Simulation summary

| Compound | Space group | System | Theory | Remark | Surface energy [J/m²] |
|---|---|---|---|---|---|
| Ta$_2$W$_2$Mo(1 1 0) surface | I4mm, #107 | 9.1 Å slab | GGA-PBEsol | doubtful: it includes the strain energy of another functional's geometry | 3.21 |